Simulation summary

compound, space group, case, theory, remark, result
Li6NBr3, Ibca, interstitial Br, r2SCAN with HSE06 band edges, -, zero phonon line (electron capture at charge 0) 2.27 eV; relaxation energy (electron capture at charge 0) 2.14 eV
(001)-oriented FeCaF5 surface, P2_1/c, "terminated by half a plane of F, with F, Fe, F, F, F, 2 Ca, F, F, F, Fe, F, 2 F and F beneath", r2SCAN+U, -, surface energy 0.48 J/m²
(11-1)-oriented SrAs3 surface, C2/m, "terminated by half a plane of As, with Sr beneath", r2SCAN+rVV10, -, work function 3.25 eV
Mg2Mn(PO4)2, P21/c, -, r2SCAN+U, -, formation energy -2.77 eV per atom
α-Al2O3, -, F atom occupying an O lattice site neighboring a Hf atom occupying an Al lattice site, PBE0, some electrons of F_O–Hf_Al(-3) may be the host's own, transition level above valence band (-2/-3) 8.17 eV
CaSr2P2, Ibam, Li atom occupying a Ca lattice site, DD-RSH-CAM, -, transition level above valence band (+1/-1) 0.71 eV; transition level below conduction band (+1/-1) 1.53 eV
WSr3O6, P2_1/c, "H in an interstitial position, in the growth that favours it most", r2SCAN with HSE06 band edges, further charges may be stable, formation energy with Fermi level in mid gap 0.15 eV
(010)-oriented RhMnAs2 surface, Pmc2_1, "As-terminated, with Rh beneath", DFT-r2SCAN, -, work function 4.81 eV